Simulation summary

Crystal  Space group  Method  Maximum local magnetic moment [μ_B]  Volume magnetization μ_0M [T]  E(lowest non-FM order) − E(FM) [meV per magnetic atom]
Ce2OsSi  R3m  r²SCAN  0.32  0.00  -2